compound, space group, functional, remark, formation enthalpy [eV per atom]
CaCdOTe, P63mc, r2SCAN, -, -1.61
Au2CaTe2, #164, r2SCAN+D3(BJ), -, -0.69
ordered Ga0.5Al0.5P, #25, PBEsol, -, -0.49
SnHg2GeP4, #82, r2SCAN+SOC, -, -0.03
Ba3CdN2O, P4/mmm, HSE06, -, -0.90
Ta2W2O11, R-3m, LDA, doubtful: it includes the strain energy of another functional's geometry, -2.77
AuNiBa2As2, #187, PET-OMat-S (machine-learned potential), -, -0.77
B5As2Sb3, Imm2, r2SCAN, -, 0.19
GaAu2Ni, #47, LDA, doubtful: it includes the strain energy of another functional's geometry, -0.03
Cd2HgSeTe2, Cm, PBEsol, -, -0.35
ordered CdSe0.5Te0.5, #156, optB88-vdW, -, -0.49
BiZrSc, #129, r2SCAN, -, -0.60
Mg2AuRh, Fm-3m, HSE06, doubtful: it includes the strain energy of another functional's geometry, -0.62
NaTlS, P3m1, HSE06, -, -0.70
PtRu2W, #123, MS2, -, -0.21
Ti2CB, #164, LDA, -, -0.64
RuNb3, #123, WC, -, -0.22
IrPtSi, #129, vdW-DF-cx, doubtful: it includes the strain energy of another functional's geometry, -0.45
PdPtCo2Si2, #99, SCAN, doubtful: it includes the strain energy of another functional's geometry, -0.54
HgCdZnMgSe4, #82, r2SCAN, -, -0.82
Li2CN2, #166, SCAN+rVV10, -, -0.85
MgYAgCu, F-43m, PBEsol, -, -0.23
YLaSe4, #12, MS1, -, -1.74
K2Rb2SeSO6, P3m1, r2SCAN+D3(BJ), -, -1.78
SnAl2ZnP4, #121, PBEsol, -, -0.38
Rb4OCl2, #139, LDA, -, -1.84
Mg3Ca3Ge2O2, #42, HSE06, -, -1.34
Mg2Pb2S3Se, #166, AM05, doubtful: it includes the strain energy of another functional's geometry, -0.87
PbSrBa2Te4, #10, AM05, doubtful: it includes the strain energy of another functional's geometry, -1.39
BiLi2Na, #160, LDA, -, -0.47
NbAlPb2O6, #87, LDA, doubtful: it includes the strain energy of another functional's geometry, -2.49
K2CoO2F, P-3m1, LDA, doubtful: it includes the strain energy of another functional's geometry, -1.86